Relaxed structures from a DFT study of N on O's site near the interface of SiO2 on Si(001)

They can include metastable forms and reference structures, such as a clean host or a free molecule. Learned potentials proposed many of the starting structures, and made any amorphous part.

A periodic cell (H6NO85Si166, charge +1), relaxed in r2SCAN:
258
Lattice="12.1738 0 0 0 12.1738 0 -0.3008 0.1299 29.8115" pbc="T T T"
N 6.122 2.73 0.093
Si 9.385 11.306 0.112
O 3.795 1.126 0.201
Si 2.496 8.926 0.371
O 10.456 10.134 0.416
Si 2.188 0.793 0.52
Si 4.58 5.625 0.5
Si 7.54 6.666 0.641
Si 11.764 7.678 0.582
Si 7.175 10.514 0.648
Si 5.275 1.416 0.722
Si 11.997 3.904 0.715
Si 9.657 3.322 0.944
O 9.928 0.316 1.051
Si 5.326 3.718 1.592
Si 2.317 10.896 1.705
Si 3.599 7.327 1.786
Si 1.198 2.403 1.908
Si 0.012 5.877 1.941
Si 10.938 9.44 1.855
Si 8.543 5.037 2.029
Si 7.271 8.568 1.967
Si 6.159 12.03 2.122
Si 9.736 1.415 2.245
Si 3.164 3.03 3.08
Si 1.855 6.618 3.209
Si 5.381 7.973 3.231
Si 0.528 10.362 3.17
Si 4.153 11.432 3.212
Si 6.792 4.244 3.331
Si 9.12 9.087 3.32
Si 10.37 5.578 3.383
Si 7.897 0.671 3.477
Si 11.677 1.774 3.455
Si 3.639 1.187 4.519
Si 1.186 8.501 4.535
Si 2.546 4.84 4.563
Si 6.052 6.122 4.584
Si 10.964 3.675 4.673
Si 4.798 9.716 4.675
Si 8.517 10.93 4.687
Si 0.016 12.084 4.716
Si 7.275 2.473 4.782
Si 9.739 7.342 4.755
Si 1.852 0.596 5.99
Si 5.401 1.81 6.005
Si 0.666 4.257 5.957
Si 4.279 5.482 5.997
Si 7.867 6.698 6.011
Si 11.6 7.945 6.025
Si 2.969 9.104 5.992
Si 6.656 10.336 6.013
Si 9.146 3.061 6.063
Si 10.333 11.539 6.056
Si 1.215 2.434 7.344
Si 0.036 6.086 7.342
Si 9.729 1.215 7.391
Si 4.835 3.647 7.367
Si 8.495 4.885 7.393
Si 3.621 7.297 7.365
Si 7.263 8.514 7.387
Si 10.951 9.733 7.419
Si 2.424 10.95 7.365
Si 6.047 12.171 7.37
Si 7.879 0.622 8.726
Si 11.557 1.847 8.728
Si 3.015 3.058 8.731
Si 6.66 4.252 8.74
Si 10.355 5.49 8.709
Si 1.815 6.69 8.744
Si 5.444 7.905 8.748
Si 4.229 11.555 8.741
Si 9.101 9.115 8.754
Si 0.595 10.386 8.753
Si -0.023 0.043 10.109
Si 3.61 1.227 10.088
Si 7.279 2.442 10.106
Si 10.95 3.675 10.096
Si 2.423 4.871 10.114
Si 6.038 6.068 10.122
Si 9.707 7.275 10.108
Si 1.18 8.528 10.079
Si 4.835 9.738 10.101
Si 8.483 10.973 10.085
Si 5.434 1.836 11.444
Si 11.53 7.911 11.448
Si 2.997 9.118 11.435
Si 6.654 10.38 11.45
Si 10.302 11.615 11.444
Si 1.79 0.651 11.482
Si 9.107 3.09 11.457
Si 0.611 4.263 11.472
Si 4.219 5.478 11.518
Si 7.872 6.659 11.487
Si 9.716 1.286 12.817
Si 0.005 6.088 12.813
Si 7.232 8.53 12.771
Si 10.87 9.753 12.757
Si 2.371 10.944 12.76
Si 6.032 12.211 12.822
Si 1.221 2.473 12.895
Si 4.843 3.625 12.856
Si 8.484 4.851 12.912
Si 3.571 7.329 12.854
Si 9.023 9.192 14.11
Si 0.534 10.314 14.082
Si 4.171 11.548 14.127
Si 7.86 0.744 14.16
Si 11.525 1.901 14.215
Si 10.386 5.503 14.189
Si 5.413 7.971 14.159
Si 3.077 3.011 14.295
Si 6.615 4.22 14.282
Si 1.772 6.684 14.259
Si 9.742 7.397 15.432
Si 8.392 11.058 15.433
Si -0.074 12.145 15.408
Si 6.005 6.16 15.494
Si 4.805 9.777 15.543
Si 3.607 1.095 15.626
Si 2.524 4.882 15.629
Si 1.076 8.538 15.559
Si 10.942 3.708 15.652
Si 7.178 2.388 15.756
Si 7.965 6.597 16.662
Si 10.305 11.437 16.712
Si 1.786 0.105 16.815
Si 2.856 9.357 16.813
Si 6.461 10.929 16.781
Si 8.907 3.554 16.917
Si 11.268 8.458 16.884
Si 5.55 1.051 17
Si 0.689 4.324 16.958
Si 4.334 5.576 17.028
O 8.314 5.069 17.139
O 10.762 9.959 17.247
O 2.349 10.825 17.318
O 0.414 5.777 17.643
H 4.832 4.356 17.733
H 10.062 0.158 17.876
O 7.865 7.632 17.92
O 1.25 0.753 18.211
O 1.006 3.338 18.221
O 3.092 8.435 18.158
O 6.904 10.164 18.178
O 11.335 7.841 18.393
O 9.225 3.114 18.465
Si 4.16 7.311 18.661
Si 7.047 8.684 18.829
Si 11.7 6.35 18.866
O 10.367 5.465 19.014
O 5.556 8.08 18.984
Si 1.548 2.08 19.074
Si 4.585 1.359 19.192
O 3.163 2.186 19.25
Si 9.653 4.16 19.641
O 4.316 12.025 19.776
O 3.7 6.732 20.127
O 5.591 2.159 20.181
O 0.376 6.373 20.218
O 7.854 8.837 20.218
O 0.738 1.963 20.476
O 8.383 4.666 20.477
H 2.082 11.047 20.508
O 10.729 3.424 20.562
O 6.048 5.746 20.844
Si 3.403 11.424 21.002
O 7.945 1.436 21.074
O 10.545 0.887 21.244
Si 11.505 2.201 21.246
H 2.302 8.046 21.158
O 8.747 11.133 21.254
Si 4.667 6.386 21.401
Si 6.507 2.028 21.506
Si 7.239 4.93 21.566
Si 8.087 9.694 21.572
Si 9.057 0.461 21.734
Si 0.467 6.947 21.72
O 4.114 10.132 21.669
O 1.636 8.053 21.853
O 3.264 0.415 22.126
O 6.698 3.509 22.129
O 11.234 7.61 22.151
O 5.001 7.742 22.204
O 3.939 5.277 22.32
O 6.646 9.869 22.266
O 5.784 1.081 22.617
O 9.071 8.954 22.6
Si 5.166 9.308 22.564
O 0.726 5.655 22.661
O 11.754 2.648 22.786
O 7.725 5.812 22.839
Si 4.25 1.165 23.159
O 3.848 2.724 23.171
O 8.882 0.644 23.342
O 9.936 4.578 23.259
Si 10.291 8.197 23.311
Si 3.828 4.271 23.58
Si 10.973 3.519 23.907
Si 8.889 5.608 23.945
Si 1.028 5.319 24.201
O 9.651 7.007 24.228
O 4.935 9.518 24.164
O 2.422 4.54 24.319
O 11.172 9.155 24.288
O 4.11 0.449 24.614
O 11.007 0.185 24.682
Si 9.63 1.027 24.715
O 5.008 4.582 24.657
O 10.058 2.574 24.837
O -0.115 4.327 24.791
O 1.518 12.094 24.914
O 1.048 6.696 25.035
O 4.78 7.149 25.087
O 8.303 4.999 25.329
Si 5.387 8.61 25.428
O 7.008 8.666 25.644
Si 2.94 0.135 25.681
Si 0.084 12.19 25.671
Si 4.897 5.715 25.81
Si 11.1 9.427 25.89
O 8.682 0.741 25.988
O 9.514 9.622 26.167
O -0.234 10.745 26.374
Si 1.012 7.391 26.489
O 2.164 8.526 26.528
O 0.217 1.367 26.606
O 3.14 11.032 26.649
O 2.828 1.422 26.676
O 3.614 5.347 26.709
O 6.223 5.868 26.712
O 11.755 8.148 26.672
Si 7.998 9.43 26.683
Si 7.649 5.123 26.8
O 4.731 9.06 26.842
O 7.329 10.893 26.968
Si 3.227 9.525 27.211
Si 8.05 0.13 27.327
Si 1.504 1.954 27.444
O 7.224 3.704 27.464
O 1.747 3.568 27.636
O 1.298 6.208 27.588
O 8.689 5.968 27.72
Si 2.441 5.051 27.768
O 7.037 1.18 28.087
O 8.152 8.577 28.057
O 9.225 11.924 28.385
Si 7.146 2.697 28.722
Si 8.761 7.233 28.753
O 3.005 9.458 28.82
O 1.253 1.192 28.862
H -0.123 4.256 29.105
O 3.184 5.236 29.209
O 10.306 7.449 29.264
H 6.005 10.479 29.266
O 8.594 2.874 29.416
O 5.754 6.334 29.798
O 0.711 8.433 29.771

A periodic cell (H6NO85Si166, charge +1), relaxed in r2SCAN:
258
Lattice="12.1738 0 0 0 12.1738 0 -0.3008 0.1299 29.8115" pbc="T T T"
O 0.972 8.32 0.021
O 5.962 6.083 0.117
Si 9.363 11.253 0.098
O 3.797 1.395 0.308
Si 2.47 8.936 0.395
Si 2.25 0.935 0.548
O 10.384 10.061 0.489
Si 5.321 1.966 0.613
Si 4.491 5.523 0.619
Si 7.464 6.624 0.648
Si 11.726 7.673 0.633
Si 7.102 10.61 0.617
Si 11.926 3.918 0.735
Si 9.578 3.277 0.83
O 9.904 0.28 1.029
Si 2.316 10.974 1.707
Si 3.524 7.322 1.846
Si 7.195 8.608 1.919
Si 10.892 9.427 1.929
Si 6.087 0.097 1.957
Si 1.095 2.44 1.98
Si 8.412 4.947 1.997
Si 12.103 5.869 2.006
Si 4.804 3.735 2.116
Si 9.646 1.401 2.194
Si 5.332 8.008 3.236
Si 0.502 10.41 3.166
Si 4.163 11.559 3.156
Si 2.91 3.132 3.331
Si 1.763 6.64 3.268
Si 9.026 9.088 3.33
Si 7.798 0.693 3.429
Si 6.654 4.279 3.399
Si 10.229 5.545 3.376
Si 11.552 1.787 3.455
Si 3.54 1.213 4.591
Si 1.12 8.552 4.563
Si 4.75 9.797 4.642
Si 10.864 3.684 4.709
Si 2.347 4.917 4.747
Si 5.988 6.173 4.65
Si 8.44 10.96 4.677
Si 12.114 12.11 4.727
Si 7.208 2.479 4.799
Si 9.637 7.334 4.761
Si 1.764 0.606 6.029
Si 5.332 1.838 6.03
Si 4.197 5.522 6.044
Si 11.508 7.965 6.021
Si 2.926 9.157 5.984
Si 6.592 10.37 6.015
Si 9.059 3.074 6.093
Si 0.506 4.306 6.062
Si 7.796 6.73 6.067
Si 10.255 11.556 6.053
Si 9.665 1.227 7.414
Si 1.131 2.452 7.385
Si 4.771 3.673 7.399
Si 8.421 4.902 7.431
Si 12.089 6.14 7.409
Si 3.561 7.351 7.39
Si 7.198 8.558 7.419
Si 10.872 9.752 7.427
Si 2.352 10.966 7.396
Si 5.984 12.196 7.391
Si 7.818 0.636 8.746
Si 11.486 1.856 8.759
Si 2.949 3.075 8.75
Si 6.594 4.272 8.772
Si 10.263 5.521 8.764
Si 1.746 6.725 8.757
Si 5.384 7.936 8.776
Si 9.037 9.142 8.78
Si 0.523 10.39 8.767
Si 4.167 11.576 8.757
Si -0.079 0.05 10.129
Si 3.558 1.246 10.106
Si 7.227 2.457 10.127
Si 10.89 3.692 10.122
Si 2.365 4.897 10.122
Si 5.981 6.092 10.146
Si 9.629 7.305 10.148
Si 1.12 8.548 10.104
Si 4.78 9.766 10.125
Si 8.431 10.995 10.112
Si 1.741 0.659 11.493
Si 5.387 1.845 11.459
Si 9.057 3.102 11.479
Si 0.563 4.275 11.484
Si 4.165 5.493 11.53
Si 7.809 6.678 11.522
Si 11.474 7.925 11.468
Si 2.944 9.137 11.455
Si 6.604 10.394 11.472
Si 10.253 11.626 11.466
Si 9.677 1.296 12.832
Si -0.037 6.102 12.819
Si 7.181 8.548 12.799
Si 10.829 9.767 12.777
Si 2.331 10.961 12.782
Si 5.993 12.222 12.839
Si 1.185 2.482 12.903
Si 4.804 3.638 12.862
Si 8.44 4.864 12.93
Si 3.53 7.345 12.863
Si 8.986 9.199 14.132
Si 0.494 10.325 14.104
Si 4.139 11.551 14.146
Si 7.826 0.748 14.171
Si 11.494 1.903 14.221
Si 10.355 5.51 14.198
Si 5.37 7.977 14.184
Si 3.05 3.008 14.3
Si 6.576 4.225 14.294
Si 1.735 6.694 14.264
Si 9.719 7.402 15.442
Si 8.366 11.067 15.445
Si -0.101 12.156 15.431
Si 5.974 6.162 15.506
Si 3.596 1.101 15.643
Si 10.928 3.712 15.646
Si 2.51 4.89 15.611
Si 1.048 8.544 15.566
Si 4.773 9.783 15.565
Si 7.149 2.39 15.761
Si 7.945 6.592 16.672
Si 10.276 11.444 16.736
Si 1.776 0.107 16.822
Si 2.826 9.351 16.838
Si 6.441 10.931 16.795
Si 8.895 3.552 16.896
Si 0.689 4.327 16.941
Si 11.247 8.464 16.904
Si 5.542 1.051 17.021
Si 4.307 5.569 17.038
O 8.294 5.062 17.134
O 10.731 9.961 17.261
O 2.317 10.821 17.332
O 0.408 5.793 17.591
H 4.797 4.337 17.725
H 10.029 0.156 17.904
O 7.852 7.626 17.926
O 1.267 0.776 18.212
O 1.051 3.36 18.204
O 3.062 8.416 18.173
O 6.897 10.162 18.183
O 9.248 3.096 18.427
O 11.347 7.845 18.407
Si 4.144 7.301 18.674
Si 11.724 6.344 18.848
Si 7.032 8.68 18.833
O 10.387 5.462 18.977
O 5.536 8.085 18.958
Si 1.596 2.102 19.062
Si 4.618 1.352 19.23
O 3.209 2.198 19.241
Si 9.684 4.146 19.598
O 4.337 12.025 19.816
O 3.722 6.72 20.149
O 5.635 2.145 20.209
O 0.447 6.328 20.169
O 7.832 8.82 20.222
O 8.403 4.638 20.417
O 0.806 1.984 20.465
O 10.782 3.42 20.493
H 2.153 11.002 20.611
O 6.073 5.727 20.78
O 10.604 0.877 21.13
O 8.024 1.506 21.086
H 2.458 7.953 21.099
O 8.699 11.171 21.098
Si 3.483 11.388 21.073
Si 11.551 2.201 21.193
Si 4.718 6.356 21.404
Si 6.571 2.051 21.529
Si 7.281 4.943 21.514
Si 8.136 9.719 21.537
Si 9.121 0.453 21.642
Si 0.572 6.95 21.655
O 4.241 10.098 21.687
O 1.758 8.039 21.755
O 11.361 7.683 22.026
O 6.74 3.544 22.13
O 3.377 0.349 22.224
O 5.085 7.7 22.208
O 4.02 5.242 22.335
O 6.75 9.82 22.35
O 9.246 9.079 22.497
O 0.796 5.682 22.634
Si 5.26 9.258 22.608
O 5.889 1.09 22.65
O 11.789 2.662 22.722
O 7.804 5.883 22.723
Si 4.363 1.141 23.226
O 3.909 2.685 23.175
O 9.979 4.586 23.177
Si 10.435 8.268 23.198
O 9.051 0.519 23.258
Si 3.887 4.23 23.594
Si 11.001 3.525 23.844
Si 8.979 5.687 23.823
O 9.78 7.063 24.065
Si 1.085 5.311 24.172
O 11.327 9.168 24.213
O 4.994 9.419 24.206
O 2.462 4.5 24.296
O 11.346 0.263 24.427
Si 9.883 0.934 24.573
O 4.277 0.46 24.701
O 10.096 2.528 24.732
O -0.093 4.34 24.731
O 5.053 4.498 24.691
O 1.157 6.676 25.02
O 1.732 11.994 24.972
O 4.836 7.037 25.146
O 8.396 5.179 25.225
Si 5.455 8.494 25.461
O 7.081 8.487 25.612
Si 0.245 12.167 25.591
Si 11.199 9.389 25.822
Si 3.116 12.28 25.775
O 9.142 0.406 25.882
Si 4.972 5.602 25.873
O 9.606 9.417 26.08
O -0.234 10.767 26.29
Si 1.132 7.382 26.467
O 2.279 8.526 26.502
O 0.331 1.322 26.561
O 11.883 8.149 26.633
Si 8.093 9.279 26.609
Si 7.791 5.073 26.71
O 3.339 11.007 26.746
O 2.927 1.392 26.753
O 3.69 5.258 26.779
O 6.302 5.708 26.77
O 7.479 10.764 26.799
O 4.838 8.962 26.892
O 7.603 3.539 27.105
Si 8.314 12.107 27.164
Si 3.344 9.477 27.252
Si 1.567 1.933 27.451
O 1.75 3.554 27.611
O 1.39 6.214 27.584
O 7.332 1.058 27.722
O 8.759 5.905 27.727
Si 2.479 5.008 27.799
O 8.19 8.506 28.031
Si 7.329 2.555 28.373
O 9.348 11.709 28.354
Si 8.743 7.164 28.762
O 3.028 9.375 28.849
O 1.27 1.233 28.894
O 8.714 2.798 29.241
H -0.106 4.287 29.152
H 6.002 10.512 29.196
N 5.951 2.733 29.264
O 3.136 5.161 29.284
O 10.268 7.415 29.333

A periodic cell (H6NO85Si166, charge +2, net moment 1 μB), relaxed in r2SCAN:
258
Lattice="12.1738 0 0 0 12.1738 0 -0.3008 0.1299 29.8115" pbc="T T T"
O 0.974 8.318 0.019
O 5.966 6.076 0.115
Si 9.364 11.254 0.091
O 3.795 1.391 0.321
Si 2.472 8.933 0.385
Si 2.244 0.932 0.542
O 10.377 10.055 0.485
Si 5.317 1.96 0.609
Si 4.493 5.52 0.608
Si 7.467 6.626 0.639
Si 11.727 7.671 0.625
Si 7.1 10.614 0.605
Si 11.928 3.92 0.726
Si 9.581 3.278 0.823
O 9.907 0.275 1.031
Si 2.315 10.97 1.706
Si 3.526 7.319 1.846
Si 7.193 8.611 1.911
Si 10.889 9.424 1.923
Si 6.088 0.089 1.966
Si 1.091 2.44 1.976
Si 8.416 4.949 1.992
Si 12.105 5.868 2.002
Si 4.806 3.741 2.12
Si 9.648 1.402 2.187
Si 5.334 8.006 3.23
Si 0.499 10.406 3.16
Si 4.158 11.556 3.155
Si 2.909 3.124 3.325
Si 1.764 6.638 3.263
Si 9.023 9.087 3.324
Si 7.801 0.697 3.428
Si 6.661 4.28 3.396
Si 10.232 5.545 3.372
Si 11.551 1.787 3.453
Si 3.539 1.21 4.592
Si 5.989 6.173 4.647
Si 1.119 8.55 4.559
Si 4.749 9.793 4.639
Si 10.865 3.683 4.706
Si 2.35 4.915 4.74
Si 8.438 10.958 4.671
Si 12.112 12.108 4.721
Si 7.209 2.48 4.799
Si 9.636 7.334 4.755
Si 1.76 0.604 6.026
Si 5.332 1.837 6.028
Si 4.2 5.52 6.039
Si 11.507 7.964 6.015
Si 2.924 9.156 5.98
Si 6.59 10.369 6.011
Si 10.251 11.555 6.048
Si 9.061 3.074 6.091
Si 0.51 4.303 6.058
Si 7.797 6.728 6.064
Si 9.664 1.226 7.409
Si 1.131 2.45 7.381
Si 4.772 3.673 7.395
Si 8.423 4.902 7.428
Si 12.091 6.139 7.401
Si 3.562 7.35 7.382
Si 7.197 8.557 7.413
Si 10.87 9.75 7.421
Si 2.349 10.964 7.392
Si 5.982 12.194 7.387
Si 7.815 0.635 8.742
Si 2.951 3.074 8.748
Si 11.485 1.855 8.755
Si 6.598 4.271 8.769
Si 10.268 5.519 8.76
Si 1.749 6.724 8.753
Si 5.383 7.935 8.774
Si 9.034 9.141 8.777
Si 0.517 10.39 8.763
Si 4.163 11.575 8.754
Si -0.082 0.049 10.124
Si 3.556 1.244 10.103
Si 7.228 2.456 10.123
Si 10.893 3.691 10.118
Si 2.366 4.896 10.116
Si 5.982 6.092 10.139
Si 9.63 7.304 10.14
Si 1.119 8.546 10.097
Si 4.778 9.765 10.121
Si 8.427 10.995 10.106
Si 1.736 0.659 11.491
Si 5.387 1.844 11.456
Si 9.06 3.099 11.476
Si 0.567 4.273 11.484
Si 4.169 5.491 11.53
Si 7.813 6.677 11.522
Si 11.474 7.925 11.467
Si 2.938 9.136 11.456
Si 6.599 10.395 11.473
Si 10.247 11.628 11.463
Si 9.675 1.296 12.833
Si -0.032 6.103 12.813
Si 7.179 8.547 12.793
Si 10.825 9.768 12.766
Si 2.326 10.961 12.779
Si 5.99 12.223 12.838
Si 1.186 2.48 12.904
Si 4.804 3.636 12.86
Si 8.443 4.86 12.925
Si 3.531 7.343 12.857
Si 8.986 9.203 14.137
Si 0.483 10.33 14.111
Si 4.13 11.552 14.149
Si 7.822 0.747 14.172
Si 11.493 1.904 14.223
Si 10.361 5.504 14.206
Si 5.371 7.978 14.192
Si 3.053 3.009 14.305
Si 6.583 4.22 14.298
Si 1.738 6.689 14.271
Si 9.724 7.403 15.431
Si 8.359 11.066 15.447
Si -0.11 12.16 15.439
Si 5.976 6.157 15.501
Si 3.594 1.1 15.647
Si 2.521 4.891 15.618
Si 1.041 8.542 15.557
Si 4.766 9.785 15.563
Si 10.935 3.711 15.653
Si 7.148 2.387 15.766
Si 7.951 6.593 16.686
Si 1.77 0.11 16.832
Si 6.434 10.937 16.809
Si 10.266 11.449 16.75
Si 8.898 3.549 16.907
Si 11.24 8.468 16.925
Si 2.817 9.351 16.854
Si 5.537 1.054 17.034
Si 0.695 4.333 16.956
O 8.299 5.064 17.13
Si 4.318 5.571 17.052
O 10.727 9.964 17.266
O 2.306 10.819 17.336
O 0.409 5.803 17.592
H 4.807 4.334 17.731
H 10.015 0.155 17.92
O 7.851 7.632 17.927
O 1.264 0.785 18.216
O 1.054 3.368 18.216
O 3.058 8.411 18.176
O 6.898 10.165 18.186
O 9.247 3.096 18.433
O 11.34 7.844 18.418
Si 4.146 7.302 18.688
Si 7.033 8.685 18.844
Si 11.725 6.34 18.859
O 10.39 5.455 18.971
O 5.535 8.092 18.956
Si 1.597 2.107 19.075
Si 4.616 1.354 19.245
O 3.21 2.203 19.243
Si 9.686 4.144 19.608
O 4.332 12.024 19.814
O 5.637 2.147 20.213
O 0.45 6.325 20.173
O 3.723 6.721 20.157
O 7.838 8.821 20.225
O 8.404 4.644 20.415
O 0.809 1.986 20.475
O 10.788 3.421 20.496
H 2.151 11.008 20.613
O 6.072 5.726 20.781
O 10.606 0.878 21.128
O 8.026 1.508 21.081
H 2.463 7.949 21.115
O 8.701 11.172 21.096
Si 3.482 11.387 21.078
Si 11.552 2.201 21.203
Si 4.72 6.354 21.415
Si 6.577 2.052 21.535
Si 7.282 4.945 21.518
Si 8.139 9.723 21.544
Si 9.122 0.454 21.642
Si 0.572 6.949 21.663
O 4.241 10.095 21.683
O 1.754 8.041 21.759
O 11.357 7.678 22.025
O 6.745 3.545 22.133
O 3.383 0.351 22.224
O 5.088 7.702 22.21
O 4.019 5.241 22.341
O 6.749 9.823 22.348
O 9.248 9.082 22.501
O 0.798 5.679 22.638
Si 5.26 9.26 22.609
O 5.894 1.09 22.653
O 11.788 2.663 22.729
O 7.807 5.889 22.722
Si 4.368 1.141 23.229
O 3.913 2.684 23.176
O 9.979 4.587 23.178
Si 10.437 8.268 23.201
O 9.049 0.523 23.257
Si 3.886 4.228 23.601
Si 8.98 5.69 23.823
Si 10.999 3.527 23.851
O 9.781 7.065 24.069
Si 1.085 5.308 24.177
O 11.333 9.167 24.213
O 4.994 9.423 24.206
O 2.461 4.495 24.301
O 11.344 0.263 24.426
Si 9.881 0.935 24.573
O 4.28 0.459 24.703
O 10.093 2.529 24.736
O -0.095 4.342 24.738
O 5.054 4.498 24.695
O 1.159 6.674 25.023
O 1.732 11.997 24.97
O 4.838 7.038 25.143
O 8.392 5.179 25.223
Si 5.457 8.496 25.459
O 7.082 8.488 25.609
Si 0.246 12.168 25.588
Si 11.202 9.392 25.82
Si 3.117 12.281 25.773
O 9.136 0.407 25.879
Si 4.972 5.605 25.873
O 9.608 9.422 26.076
O -0.232 10.769 26.289
Si 1.131 7.384 26.468
O 2.278 8.527 26.504
O 0.329 1.323 26.558
O 11.882 8.151 26.635
Si 8.095 9.279 26.603
Si 7.788 5.074 26.706
O 3.338 11.01 26.748
O 2.928 1.394 26.752
O 3.69 5.264 26.781
O 6.301 5.711 26.773
O 7.478 10.762 26.803
O 4.84 8.964 26.891
O 7.595 3.539 27.103
Si 3.346 9.479 27.247
Si 8.312 12.105 27.16
Si 1.566 1.936 27.443
O 1.748 3.556 27.609
O 1.389 6.218 27.589
O 7.33 1.054 27.725
O 8.76 5.899 27.726
Si 2.476 5.01 27.794
O 8.194 8.505 28.026
Si 7.334 2.553 28.366
O 9.35 11.714 28.351
Si 8.746 7.162 28.753
O 3.033 9.376 28.848
O 1.272 1.237 28.89
H -0.099 4.288 29.145
O 8.716 2.798 29.236
H 5.992 10.518 29.19
N 5.957 2.721 29.269
O 3.136 5.155 29.283
O 10.27 7.409 29.329
